Simulation summary

Task: estimate the transition-state theory on rev-vdW-DF2//r2SCAN+rVV10 result for MoO2Cl2 adsorbed on chlorinated m-HfO2(-111) (2.3 terminal Cl/nm², 6.9 bridging Cl/nm²) (1.31 nm² periodic slab, gas held at 10 Pa) (remark: not checked against measurements; includes the strain of a crowded layer).
Answer: log10 of the equilibrium fractional coverage by the intact molecule, ignoring reactions (250 °C) -9.8

Task: estimate the transition-state theory on ωB97M-V//r2SCAN+rVV10 result for the reaction O-H* + HfCl4 → O-HfCl3* + HCl at a full inhibitor layer of (tert-butyl)(dimethylamino)dimethylsilane (bound by SiMe2(tBu)(NMe2) + H* → SiC6H15* + C2H7N; 2.1 per nm²), less one molecule per cell, on amorphous SiO2 surface with an OH density of 4.1 nm⁻² (1.45 nm² periodic slab, gas held at 10 Pa) (remark: not checked against measurements; one patch of a glass that a learned potential made; the slab has a lower form; with estimated vibrations).
Answer: Arrhenius activation energy of the reaction from the adsorbed state (250 °C) 0.62 eV, log10 of the rate constant of the reaction from the adsorbed state in s⁻¹ (250 °C) 7.1, log10 of the reverse rate constant in s⁻¹ (250 °C) 10.6 and log10 of the reaction probability per collision (250 °C) 0.0

Task: estimate the transition-state theory on r2SCAN+rVV10 result for the reaction Ru(tmm)(CO)3 → Ru(tmm)(CO)2* + CO* (Ru(tmm)(CO)3 = tricarbonyl(trimethylenemethane)ruthenium) on Ru(0001), with a full layer of H in fcc hollows (1.01 nm² cell, gas at 10 Pa) (remark: this method missed its lab check on sticking probabilities; another reaction may be faster; the product can fall back, so it assumes a further step that takes 1 s).
Answer: log10 of the net rate per site in s⁻¹, ignoring competing reactions (150 °C) -11.7, log10 of the net rate per site in s⁻¹, ignoring competing reactions (250 °C) -11.1, log10 of the net rate per site in s⁻¹, ignoring competing reactions (350 °C) -11.5 and log10 of the net rate per site in s⁻¹, ignoring competing reactions (450 °C) -11.8

Q: What does transition-state theory on optB88-vdW//r2SCAN+rVV10 give for the reaction Mo(CO)6 → Mo(CO)5* + CO* at a full inhibitor layer of benzotriazole (bound by benzotriazole → C6H4N3* + ½ H2; 5.0 per nm²) on TiN(100) (clean surface) (1.78 nm² periodic slab, gas held at 10 Pa) (remark: not checked against measurements; from a constrained structure, not a true saddle; the final products' energy is unknown; with estimated vibrations)?
A: The log10 of the net rate per site in s⁻¹, ignoring competing reactions (150 °C) is -88.7, the log10 of the net rate per site in s⁻¹, ignoring competing reactions (250 °C) is -72.1 and the log10 of the net rate per site in s⁻¹, ignoring competing reactions (350 °C) is -60.8.

Task: estimate the transition-state theory on optB88-vdW//r2SCAN+rVV10 result for the reaction O-H* + HfCl4 → O-HfCl3* + HCl on hydroxylated hexagonal La2O3(0001), with 10.0 OH per nm² (1.20 nm² cell, gas at 10 Pa) (remark: r2SCAN+rVV10 missed its lab check on sticking probabilities; a higher saddle may lie on the way; other bonds change too; the saddle may be that of another motion; the slab has a lower form; the surface has many forms, and lower ones may exist).
Answer: log10 of the reverse rate constant in s⁻¹ (250 °C) 11.2

Q: What does transition-state theory on r2SCAN+rVV10 give for (cyclopentadienyl)trimethoxohafnium adsorbed on a full inhibitor layer of butanethiol (bound by BuSH → C4H9S* + ½ H2; 6.1 per nm²), less one molecule per cell, on Cu (111), bare (in-plane cell area 1.48 nm²) (remark: not checked against measurements; with estimated vibrations)?
A: The Arrhenius activation energy of molecular desorption (250 °C) is 0.72 eV, the log10 of the prefactor of molecular desorption in s⁻¹ (250 °C) is 18.3, the log10 of the rate constant of molecular desorption in s⁻¹ (150 °C) is 9.8, the log10 of the rate constant of molecular desorption in s⁻¹ (250 °C) is 11.4 and the log10 of the rate constant of molecular desorption in s⁻¹ (350 °C) is 12.5.

Task: estimate the r2SCAN+rVV10 result for the reaction Ru(tmm)(CO)3 → Ru(tmm)(CO)3* (between the inhibitors; Ru(tmm)(CO)3 = tricarbonyl(trimethylenemethane)ruthenium) at a full inhibitor layer of butanal (bound by butanal → C4H7O* + ½ H2; 4.0 per nm²), less one molecule per cell, on W (110), bare (in-plane cell area 1.48 nm²) (remark: not checked against measurements; the inhibitors move aside, over an unknown barrier; the top may be a constrained point on the way into the layer; the top may be too high).
Answer: transition-state energy (relative to the separated reactants) 0.03 eV and activation barrier (from the adsorbed state) 0.94 eV

Task: estimate the transition-state theory on rev-vdW-DF2//r2SCAN+rVV10 result for the reaction MoO2(acac)2 → MoO2(acac)* + acac* (MoO2(acac)2 = bis(acetylacetonato)dioxomolybdenum) on hydroxylated m-ZrO2(-111), bridging OH coverage 4.5 nm⁻² (1.33 nm² periodic slab, gas held at 10 Pa) (remark: this method missed its lab check on sticking probabilities; a lower path may exist; includes a rearrangement of the surface; other bonds change too; the saddle may be that of another motion; with estimated vibrations).
Answer: log10 of the net rate per site in s⁻¹, ignoring competing reactions (150 °C) 4.0, log10 of the net rate per site in s⁻¹, ignoring competing reactions (250 °C) 4.0, log10 of the net rate per site in s⁻¹, ignoring competing reactions (350 °C) 2.9 and log10 of the net rate per site in s⁻¹, ignoring competing reactions (450 °C) 0.1

Q: What does transition-state theory on rev-vdW-DF2//r2SCAN+rVV10 give for bis(acetylacetonato)dioxomolybdenum adsorbed on a full inhibitor layer of acetic acid (bound by AcOH + OH* → C2H3O2* + H2O; 5.4 per nm²), less one molecule per cell, on amorphous Al2O3 surface with an OH density of 7.2 nm⁻² (1.11 nm² periodic slab, gas held at 10 Pa) (remark: not checked against measurements; one patch of a glass that a learned potential made; the reference layer relaxed to a lower form; the slab has a lower form; with estimated vibrations)?
A: The log10 of the equilibrium fractional coverage by the intact molecule, ignoring reactions (250 °C) is -7.1.

Q: What does transition-state theory on optB88-vdW//r2SCAN+rVV10 give for the reaction N-H* + MoO2Cl2 → N-MoOCl2(OH)* on θ-TaN(0001) surface with NH at full coverage in place of the next N layer (0.89 nm² periodic slab, gas held at 10 Pa) (remark: r2SCAN+rVV10 missed its lab check on sticking probabilities; a structure isn't fully relaxed; crowded by its periodic images; its electronic state is in doubt; the adsorbed molecule is an ion; the product can fall back, so it assumes a further step that takes 1 s)?
A: The log10 of the net rate per site in s⁻¹, ignoring competing reactions (150 °C) is -3.1, the log10 of the net rate per site in s⁻¹, ignoring competing reactions (250 °C) is -2.7, the log10 of the net rate per site in s⁻¹, ignoring competing reactions (350 °C) is -3.9 and the log10 of the net rate per site in s⁻¹, ignoring competing reactions (450 °C) is -5.2.

Task: estimate the transition-state theory on optB88-vdW//r2SCAN+rVV10 result for the reaction Ru(EtCp)2 → Ru(EtCp)* + EtCp* (Ru(EtCp)2 = bis(ethylcyclopentadienyl)ruthenium) on (0001) facet of wurtzite-type ZnO bearing 5.6 bridging hydroxyl (OH) groups per square nanometer (1.08 nm² periodic slab, gas held at 10 Pa) (remark: r2SCAN+rVV10 missed its lab check on sticking probabilities; crowded by its periodic images; the polar slab has an unscreened field; the product can fall back, so it assumes a further step that takes 1 s; the saddle covers only part of the step).
Answer: log10 of the net rate per site in s⁻¹, ignoring competing reactions (150 °C) -5.2, log10 of the net rate per site in s⁻¹, ignoring competing reactions (250 °C) -5.9, log10 of the net rate per site in s⁻¹, ignoring competing reactions (350 °C) -7.1 and log10 of the net rate per site in s⁻¹, ignoring competing reactions (450 °C) -8.0

Task: estimate the r2SCAN+rVV10 result for the reaction Mo(PhEt)2 → C16H19Mo* + H* (by C-H scission; Mo(PhEt)2 = bis(ethylbenzene)molybdenum) on wurtzite CoO(0001) with 5.7 bridging OH per nm² (a model of native cobalt oxide) (in-plane cell area 1.40 nm²).
Answer: length of the new H-O bond in the product 0.99 Å and length of the new C-Co bond in the product 2.04 Å